A (0 1 0)-oriented surface of Gd3 Ir1 (space group Pnma, no. 62) (outermost layer Gd, subsurface GdIr) was studied in r2SCAN, where its mean in-plane tensile surface stress equals 0.6 N/m. A (1 3 1)-oriented surface of Mg2 N3 Ta1 (space group C2/m, no. 12) (outermost layer Mg2 N3 Ta1, subsurface Mg2 N3 Ta1) was studied in r2SCAN, where its mean in-plane tensile surface stress equals 3.3 N/m. Within r2SCAN, a (10-10)-oriented surface of B6 Ta1 V2 (space group P6/mmm, no. 191) (outermost layer VB$_{2}$, subsurface TaB$_{2}$) is found to have a mean in-plane tensile surface stress of 4.4 N/m. A (1 0 0)-oriented surface of Ag5 O4 P1 Te1 (space group P4/nmm, no. 129) (outermost layer 2 Ag, subsurface O) was studied in r2SCAN, where its mean in-plane tensile surface stress equals 0.6 N/m. A (-1 1 1)-oriented surface of Cu1 Nd1 O8 W2 (space group P-1, no. 2) (outermost layer O, subsurface O) was studied in r2SCAN (remark: 4f levels left out), where its mean in-plane tensile surface stress equals 1.4 N/m. A (1 0 0)-oriented surface of B2 PdAl (space group Pm-3m, no. 221) (outermost layer half a layer of Pd, subsurface Al) was studied in r2SCAN, where its mean in-plane tensile surface stress equals 2.0 N/m. Within r2SCAN, a (10-10)-oriented surface of Fe1 La3 S7 Si1 (space group P6$_{3}$, no. 173) (outermost layer half a layer of Fe, subsurface S) is found to have a mean in-plane tensile surface stress of 0.3 N/m. Within r2SCAN, a (11-20)-oriented surface of Cd1 Ga1 P1 S1 (space group R3m, no. 160) (outermost layer Cd1 Ga1 P1 S1, subsurface Cd1 Ga1 P1 S1) is found to have a mean in-plane tensile surface stress of 0.6 N/m. The (11-1) surface of CuC2NH2Br (space group P-1) (ending in Cu over NH) was studied in r²SCAN+rVV10, where its mean in-plane tensile surface stress equals -0.1 N/m. Within r2SCAN, a (0 1 0)-oriented surface of Ba1 Bi2 O5 (space group Cmcm, no. 63) (outermost layer 2 O, subsurface Ba) is found to have a mean in-plane tensile surface stress of 0.6 N/m. Within r2SCAN, a (1 1 0)-oriented surface of Bi4 O7 (space group P-1, no. 2) (outermost layer Bi, subsurface O) is found to have a mean in-plane tensile surface stress of 0.1 N/m. Within r2SCAN, a (1 0 0)-oriented surface of In4 Pd1 Sr1 (space group Cmcm, no. 63) (outermost layer In4 Pd1 Sr1, subsurface In4 Pd1 Sr1) is found to have a mean in-plane tensile surface stress of 1.2 N/m. Within r2SCAN, a (0 0 1)-oriented surface of Cu2 O14 Sr9 Zn4 (space group C2/m, no. 12) (outermost layer Zn, subsurface O) is found to have a mean in-plane tensile surface stress of 1.3 N/m. A (1 0 3)-oriented surface of Mo3 Nb2 Ta1 (space group P4/mmm, no. 123) (outermost layer Mo3 Nb2 Ta1, subsurface Mo3 Nb2 Ta1) was studied in r2SCAN, where its mean in-plane tensile surface stress equals 3.8 N/m. Within r2SCAN, a (1 1 0)-oriented surface of C1 Lu3 Sn1 (space group Pm-3m, no. 221) (outermost layer half a layer of Lu, subsurface LuSnC) is found to have a mean in-plane tensile surface stress of 1.5 N/m. A (1 0 -1)-oriented surface of O1 Sc3 Y1 (space group P2$_{1}$/c, no. 14) (outermost layer YSc$_{2}$O, subsurface Sc) was studied in r2SCAN, where its mean in-plane tensile surface stress equals 1.6 N/m. Within r2SCAN, a (11-20)-oriented surface of Ag3 Bi1 S3 (space group R3c, no. 161) (outermost layer Ag, subsurface AgS$_{2}$) is found to have a mean in-plane tensile surface stress of -0.6 N/m. Within r2SCAN, the (112) surface of Ca2Ni4ZnP3 (space group P-4m2) (ending in NiP over Ca2Ni2ZnP) is found to have a mean in-plane tensile surface stress of 1.3 N/m. A (1 1 0)-oriented surface of Ti1 W1 (space group Fd-3m, no. 227) (outermost layer Ti1 W1, subsurface Ti1 W1) was studied in r2SCAN, where its mean in-plane tensile surface stress equals 2.5 N/m. Within r2SCAN, the (100) surface of BaAu3Ge (space group P4/nmm) (ending in half a plane of BaAuGe over 2 Au) is found to have a mean in-plane tensile surface stress of 0.4 N/m. A (0 0 1)-oriented surface of Ga2 In1 Zn2 (space group I4/mmm, no. 139) (outermost layer half a layer of In, subsurface Zn) was studied in r2SCAN, where its mean in-plane tensile surface stress equals 1.0 N/m. A (0 1 1)-oriented surface of Bi2 O6 Se1 (space group Ccce, no. 68) (outermost layer O, subsurface Bi) was studied in r2SCAN, where its mean in-plane tensile surface stress equals -0.1 N/m. A (1 0 0)-oriented surface of Cd1 Mg3 Se4 (space group P-43m, no. 215) (outermost layer half a layer of Mg, subsurface 2 Se) was studied in r²SCAN+rVV10, where its mean in-plane tensile surface stress equals -0.2 N/m. A (1 1 0)-oriented surface of Sn10 Y11 (space group I4/mmm, no. 139) (outermost layer half a layer of Sn, subsurface 2 Sn and YSn$_{2}$) was studied in r2SCAN, where its mean in-plane tensile surface stress equals 1.4 N/m.